First-principles data

Compound, Space group, Case, Functional, Result
tetragonal PtPd2In, "P4/mmm, no. 123", -, rev-vdW-DF2, density of states within about 0.2 eV of the Fermi level 0.828 states/eV per atom; mean Fermi velocity 3.583 10⁵ m/s; shear modulus (Hill average) 53.68 GPa; Young's modulus (Hill average) 145.9 GPa; elastic constant C11 216.7 GPa; elastic constant C12 147.9 GPa
tetragonal ordered In0.5Al0.5Sn, "P4/mmm, no. 123", -, LDA, density of states within about 0.2 eV of the Fermi level 0.445 states/eV per atom; mean Fermi velocity 11.49 10⁵ m/s
cubic MnPb, "P213, no. 198", -, AM05, density of states within about 0.2 eV of the Fermi level 0.938 states/eV per atom; spin polarisation near the Fermi level -49.99 %; largest spin moment on one atom 3.732 μB
W2Nb, Cmcm, -, r²SCAN, density of states within about 0.2 eV of the Fermi level 0.403 states/eV per atom
orthorhombic CuGe2Te3, "Imm2, no. 44", -, LDA, density of states within about 0.2 eV of the Fermi level 0.385 states/eV per atom
YRhP, P-62m, -, optB88-vdW, density of states within about 0.2 eV of the Fermi level 0.724 states/eV per atom
trigonal HfMo2Si2C5, "P3m1, no. 156", -, PBEsol, density of states within about 0.2 eV of the Fermi level 0.361 states/eV per atom
tetragonal ordered Hf0.5Ti0.5Ga, "P4/mmm, no. 123", -, HSE06, density of states within about 0.2 eV of the Fermi level 0.469 states/eV per atom; mean Fermi velocity 6.232 10⁵ m/s
hexagonal Nb4ZnGeC2, "P-6m2, no. 187", -, SG4, density of states within about 0.2 eV of the Fermi level 0.417 states/eV per atom
tetragonal Nb2MoPd, "P4/mmm, no. 123", -, HSE06, density of states within about 0.2 eV of the Fermi level 0.707 states/eV per atom; mean Fermi velocity 4.858 10⁵ m/s; shear modulus (Hill average) 59.97 GPa; Young's modulus (Hill average) 164.4 GPa; elastic constant C11 331.5 GPa; elastic constant C12 169.9 GPa
tetragonal CaPdAgSi2, "I-4m2, no. 119", -, r²SCAN, "density of states within about 0.2 eV of the Fermi level 0.405 states/eV per atom; Drude plasma energy (mean over directions) 5.452 eV; Drude plasma energy (in the basal plane) 4.978 eV; Drude plasma energy (along c) 6.293 eV; resistivity times mean free path, ρλ (mean over directions) 12.00 10⁻¹⁶ Ω m²; resistivity times mean free path, ρλ (in the basal plane) 14.35 10⁻¹⁶ Ω m²"
trigonal Hf3C2P, "P-3m1, no. 164", -, r²SCAN, density of states within about 0.2 eV of the Fermi level 0.178 states/eV per atom
orthorhombic WPt2, "Immm, no. 71", "under biaxial strain of +3% in the (001) plane, other dimensions fixed", HSE06, "density of states within about 0.2 eV of the Fermi level 0.439 states/eV per atom; mean Fermi velocity 6.735 10⁵ m/s; energy relative to the unstrained cell 59.50 meV/atom; mean in-plane stress, positive in tension 19.53 GPa"
orthorhombic La3As2S, "Immm, no. 71", -, PBEsol, density of states within about 0.2 eV of the Fermi level 0.303 states/eV per atom; shear modulus (Hill average) 43.83 GPa; Young's modulus (Hill average) 110.5 GPa; Poisson's ratio (Hill average) 0.260; longitudinal speed of sound in a polycrystal 4.712 km/s; transverse speed of sound in a polycrystal 2.682 km/s
orthorhombic Y2Ni2Si, "Immm, no. 71", at the lattice parameters of Sc2Ni2Si, r²SCAN, "density of states within about 0.2 eV of the Fermi level 0.529 states/eV per atom; Drude plasma energy (mean over directions) 3.929 eV; resistivity times mean free path, ρλ (mean over directions) 15.09 10⁻¹⁶ Ω m²"
hexagonal TaRuAl, "P-62m, no. 189", -, WC, density of states within about 0.2 eV of the Fermi level 0.514 states/eV per atom